{"formula": "initially bare rutile SnO2(110), after replacing 3.1 O per nm² by S", "case": "1.29 nm² cell", "xc": "HSE06//r2SCAN+rVV10", "remark": "sensitive to the slab's thickness", "valence band maximum of the slab's upper half relative to vacuum [eV]": -7.46, "LUMO level of the upper half of the slab relative to vacuum [eV]": -5.87}
{"formula": "adsorbate-free Cu₂O(111)", "case": "1.24 nm² cell", "xc": "HSE06//r2SCAN+rVV10", "valence band maximum of the slab's upper half relative to vacuum [eV]": -5.82, "LUMO level of the upper half of the slab relative to vacuum [eV]": -3.77}
{"formula": "initially adsorbate-free monoclinic WO₃(001) after uptake of 3.7 HF per nm²", "case": "1.08 nm² cell", "xc": "r2SCAN+rVV10", "valence band maximum of the slab's upper half relative to vacuum [eV]": -8.32, "LUMO level of the upper half of the slab relative to vacuum [eV]": -6.21}
{"formula": "Cl-substituted H/4H-SiC(0001) (one H atop each outermost Si, 6.1 H per nm² replaced)", "case": "0.98 nm² cell", "xc": "r2SCAN+rVV10", "remark": "on the hexagonally stacked one of this polytype's two terraces; this method missed its lab check on level shifts", "valence band maximum of the slab's upper half relative to vacuum [eV]": -7.02, "LUMO level of the upper half of the slab relative to vacuum [eV]": -3.97}
{"formula": "initially bare β-Si3N4(10-10), after adsorbing 2.3 HBr per nm²", "case": "1.32 nm² cell", "xc": "HSE06//r2SCAN+rVV10", "remark": "a rebuilt layer, which a real surface needn't reach", "valence band maximum of the slab's upper half relative to vacuum [eV]": -6.20, "LUMO level of the upper half of the slab relative to vacuum [eV]": -2.36}
{"formula": "GaN(101̄0) with one NH₂ on each top Ga and one H on each top N, after adsorption of 1.0 HCl per nm²", "case": "0.99 nm² cell", "xc": "r2SCAN+rVV10", "valence band maximum of the slab's upper half relative to vacuum [eV]": -5.96, "LUMO level of the upper half of the slab relative to vacuum [eV]": -3.28}